Computed values

FePtAl2 [Fm-3m] by r2SCAN meta-GGA → Re εr at 633 nm wavelength -3.7, Im(ε) at 633 nm 23
Mg₈Rh₂Ga [C2/m] by r2SCAN meta-GGA → Re εr at 633 nm wavelength -10, Im(ε) at 633 nm 26